Calculated properties

Fe2Co3Ni2 (R3m) | r²SCAN | total magnetic moment per atom: 1.8 Bohr magnetons per atom
FeCoHfSi2 (I-4m2, tetragonal), (100) slab, t_film = 3.8 Å | HSE06 | total magnetic moment per atom: 0.6 Bohr magnetons per atom